Simulation summary

Task: estimate the r2SCAN result for the (112) surface of Ba8Hf3Sb4O24 (space group I4/mmm) (ending in half a plane of Sb over Ba4O12).
Answer: filled surface-state level above E$_v$ 0.47 eV and scalar surface stress ½ Tr f (positive if tensile) 0.1 N/m

Task: estimate the r²SCAN+rVV10 with HSE06 band edges result for the point defect $\mathrm{F_{I}}$ in Tc$_3$Se$_4$I (space group P2$_1$/c) (in the growth that favours it most).
Answer: formation energy ΔE$_f$ with the Fermi level at the center of the bandgap 0.73 eV

Q: What does r2SCAN give for a random alloy of Sr0.114Ba0.886O2 (space group I4/mmm)?
A: The average first-neighbour Sr–O interatomic distance is 2.68 Å and the average first-neighbour Ba–O interatomic distance is 2.77 Å.

Task: estimate the r2SCAN result for the (110) surface of CrB-type SrSi (space group Cmcm) (ending in Sr over Si).
Answer: work function Φ 2.33 eV

Q: What does r2SCAN give for a dilute Ga solute in TiSi (space group Cmcm) (remark: it replaces Si; with a chemical potential of -0.54 eV for the replaced atom)?
A: The heat of solution ΔH$_{sol}$ from the pure element is -0.09 eV.

Task: estimate the r2SCAN result for N on O's site next to Si on Ge's site in rutile GeO2 (space group P42/mnm).
Answer: complex binding energy (positive means attraction) for $\mathrm{N_{O}}$[0] + $\mathrm{Si_{Ge}}$[0] → ($\mathrm{N_{O}}$–$\mathrm{Si_{Ge}}$)[0] 0.06 eV and complex binding energy (positive means attraction) for $\mathrm{N_{O}}$[1-] + $\mathrm{Si_{Ge}}$[0] → ($\mathrm{N_{O}}$–$\mathrm{Si_{Ge}}$)[1-] -0.13 eV

Task: estimate the r2SCAN result for a (010)-oriented surface of Ga$_2$S$_3$ (space group Imm2) (GaS-terminated, with S beneath, from the bulk band edges).
Answer: valence band maximum below the vacuum level 6.32 eV

Task: estimate the r2SCAN result for a self-trapped electron in Zn2WO4 (space group C2/c).
Answer: self-trapping energy 0.22 eV, energy level below the conduction band minimum 0.66 eV, energy cost of the lattice distortion 0.44 eV and barrier height for site-to-site hopping 0.07 eV